Computed values

rutile TiO2, Pd dopant on a Ti site, charge -1, spin 1/2, about D2h symmetry, nucleus: Ti with 6 O at 1.88 to 2.01 Å, 2.91 Å from the atom with the most spin, mean of 2 alike | DD-PBE0 on HSE06 geometries (remark: hardly checked against measurements for such a metal) | isotropic hyperfine parameter a for ⁴⁷Ti 1.22 MHz | ⁴⁷Ti anisotropic hyperfine coupling b (A∥ = a + 2b) 0.37 MHz